DFT results

According to RPBE at r2SCAN's lattice, a defect pair of a Si atom occupying a Ga lattice site and a Ca atom occupying a Ga lattice site (Si_Ga–Ca_Ga) in β-gallia (C2/m) (q = 0, at one 6-coordinate Ga site and one 4-coordinate Ga site, point group C1) has an average distance between the defect Si atom and 4 neighboring O atoms of 1.649 angstrom.

According to RPBE at r2SCAN's lattice, a defect pair of the O vacancy and a Si atom occupying a La lattice site (V_O–Si_La) in hexagonal lanthanum(III) oxide (q = +2, 6-fold coordinated O site, C1 symmetry (nearly Cs)) has an average distance between the defect Si atom and 4 neighboring O atoms of 1.674 angstrom.